First-principles data

AlGaIn₂S₆ (R3), Pb-on-In substitution (site 1 of 2), on 1 of 6 sublattice sites | DFT-PBE (remark: doubtful) | net spin magnetisation per cell 0.118 μ_B | highest spin magnetic moment among all atomic sites 0.016 μ_B
CrMoN₂ (P6₃/mmc), neutral missing Cr atom, pure-element reservoirs, 32-atom supercell | DFT-PBEsol | E_form 0.5 eV
Mo₄Ta (R-3m), (0001) surface plane, t_film = 4.6 Å | SCAN (remark: doubtful: it includes the strain energy of another functional's geometry) | surface energy per unit area 3.0 J/m2
low cristobalite (silica), (100) surface plane, t_film = 7.6 Å | DFT (LDA) (remark: doubtful: it includes the strain energy of another functional's geometry) | surface energy per unit area 0.5 J/m2; vs lab value: SiO2 (phase not stated): mean surface energy = 0.287 J/m²